Simulation summary

MnFe2Ni3 (P2/m) was studied in GGA-PBEsol, where its formation energy equals 0.0 eV atom⁻¹.
Ru substituting for Ni (site 1 of 2) in CoNi3Si8 (Cmmm) (1 in 6) was studied in GGA-PBEsol, where its substitution energy E_sub equals 0.3 eV.